According to rev-vdW-DF2, the (100) surface of In3Al2As2Sb3 (Imm2) (4.4 Å film) has an E_vac − E_CBM of 3.94 eV. According to PBE+D3(BJ), the (100) surface plane of orthorhombic lanthanum lutetium oxide (film 9.0 angstroms in thickness) has an E_vac − E_CBM of 2.22 eV.